Computed values

Calculations on a Zn atom (bonded to 3 O and 1 H; to 4 O without the defect; 1.89 Å from the defect) at an O vacancy holding one H (charge +1; as H on metal; the missing O was bonded to 1 In, 1 Ga and 2 Zn; nearest metals Ga at 1.8 Å, Zn at 2.2 Å, In at 2.5 Å, Zn at 2.9 Å and Ga at 3.2 Å) in amorphous 1:1:2 indium-gallium-zinc oxide with r²SCAN (remark: not checked against measurements; a learned potential made the glass; without the cell's charged background, about 0.2 eV higher per unit of positive charge; with the core hole its sign may differ) yield an initial-state zinc 1s core-electron binding energy minus its mean value in the film without defects of 0.56 eV and an initial-state Zn 1s core-level shift (CLS) from the same atom's binding energy in the pristine structure of 0.58 eV.
With r2SCAN+rVV10//rev-vdW-DF2, we obtain for the reaction CoCp(CO)2* → Co(cyclo[CCHCHCHCH])(CO)2* + H* on Si-terminated CoSi2(111) precovered with 5.4 CH3 per nm² (A = 1.49 nm²) (remark: the same calculation in rev-vdW-DF2 missed its lab check on clean surfaces' barriers; the surface itself rearranges; it binds differently on the clean surface) a difference in gas-referenced transition-state energy between the covered and clean surfaces (covered − clean) of 0.78 eV.
With r2SCAN+rVV10, we obtain for Br adsorbed on clean Pd(111), coverage 7.6 nm⁻² (cell area 0.79 nm²) (remark: a rebuilt layer, which a real surface needn't reach; its electronic state is in doubt; r2SCAN+rVV10's magnetism here may be an artefact) an avg. Bader partial charge prior to modification, surface Pd binding 1 added Br of -0.04 e, a final-state mean Bader charge of surface palladium bonded to 1 added Br of 0.10 e, a mean d(Pd–Pd) of intact back bonds, pre-modification, surface Pd receiving 1 added Br of 2.754 Å and a mean d(Pd–Pd) of intact back bonds, post-modification, surface Pd with 1 added Br of 2.762 Å.
With r2SCAN+rVV10, we obtain for the band of the rock of CH3 bonded to C (mixed with the twist of CH2 bonded to C and S; the higher in wavenumber of 2 such; one mode per cell) at the reacting site after the step EtSH → SEt* + H* (EtSH dissociates at a bond to H) on bare tungsten (110) substrate (simulation cell of 1.1 nm²) (remark: the product may have lower forms) a band composition (share of the assigned motion) of 41 %.
Calculations on RuOF4 adsorbed on B-precovered Ru(0001) with 23.6 B atoms per nm² (A = 1.02 nm²) with r2SCAN+rVV10//rev-vdW-DF2 (remark: the same calculation in rev-vdW-DF2 missed its lab check on clean surfaces; it may split as it lands; the layer has a lower arrangement that the search missed; the search may have missed a lower arrangement of the layer; it binds differently on the clean surface) yield a weakening of adsorption relative to the clean surface (positive if weaker) of -0.12 eV.
With HISS, we obtain for substitutional Sn neighboring substitutional N (Sn_Ge–N_Ge) in diamond-cubic germanium (No. 227) (total spin moment of 0 μB in the +1 charge state and 1 μB in the 0 charge state) a generalized coordinate change ΔQ, charge states +1/0 of 0.90 amu^½ Å and a maximum ionic displacement between the +1 and 0 charge states of 0.02 Å.
With HSE06 on r2SCAN geometries, we obtain for a Zn atom (bonded to 5 O; to 4 O without the defect; 3.86 Å from the defect) at an O vacancy (charge +2; the missing O was bonded to 4 In; nearest metals In at 2.3 Å, In at 2.5 Å, In at 2.7 Å, In at 2.8 Å and Zn at 3.1 Å) in a-In-Zn-O (cation ratio In:Zn = 1:1) (remark: such values missed their lab check; a learned potential made the glass; includes a lasting rearrangement of the glass) a C_Q(⁶⁷Zn) of -21.8 MHz.
Calculations on a Zn atom (bonded to 3 O; 3.81 Å from the defect) at interstitial H (charge +1; as a hydroxyl; nearest metals Zn at 2.4 Å, Zn at 2.4 Å, In at 2.5 Å, In at 2.6 Å and In at 2.7 Å) in amorphous In-Ga-Zn oxide (In:Ga:Zn = 2:1:3) with r²SCAN (remark: not checked against measurements; a learned potential made the glass; without the cell's charged background, about 0.2 eV higher per unit of positive charge; with the core hole its sign may differ) yield an initial-state zinc 1s core-electron binding energy minus its mean value in the film without defects of 0.90 eV and an initial-state Zn 1s core-level shift (CLS) from the same atom's binding energy in the pristine structure of 0.09 eV.
Calculations on O on Si's site in diamond cubic Si (Fd-3m) (net spin 0 μB at charge 0 and 1 μB at charge -1) with r²SCAN (remark: it has rearranged away from the named sites; such energies were too low in their lab check) yield a Franck-Condon photoionization energy for electron release from charge -1 of 0.26 eV, an Eem for hole capture at q = -1 (vertical, if radiative) of 0.52 eV and a vertical photoionization energy for hole emission from charge state 0 of 0.73 eV.
With (RPA+rSE)@PBEsol//r2SCAN+rVV10, we obtain for the reaction 1/2 H2(g) → H(surface) on initially bare GaN(10-10), after adsorbing 18.3 H per nm² (0.99 nm² cell) (remark: not checked against measurements; a rebuilt layer, which a real surface needn't reach) an integral reaction energy at this coverage, averaged from zero coverage of -0.46 eV.
Calculations on CH3CCHC(CH3)O on Al-terminated Ni2Al3(10-11) with rev-vdW-DF2 yield a smallest bond length between C of the adsorbate and Al of the surface of 1.99 Å, a smallest bond length between O of the adsorbate and Al of the surface of 1.82 Å, a max. C-C bond length (adsorbate) of 1.54 Å and a C–O bond length in the adsorbate of 1.31 Å.
With ωB97M-V//ωB97X-D3(BJ), we obtain for the gas-phase ligand exchange Cu(P(CH3)3)(acac) + SiH2Cl2 → Cu(P(CH3)3)Cl + SiH2ClOC(CH3)(CHC(CH3)(O)) (acac: acetylacetonate) an Eckart tunneling correction factor for the highest transition state at 100 °C of 1, an Eckart tunneling correction factor for the highest transition state at 200 °C of 1, an Eckart tunneling correction factor for the highest transition state at 300 °C of 1 and an Eckart tunneling correction factor for the highest transition state at 400 °C of 1.